ordered Ga0.2Al0.8As0.2Sb0.8 (R3m, No. 160), under biaxial strain of +3% in the (0001) plane
functional: HISS
cell volume per atom: 29.0 Å³/atom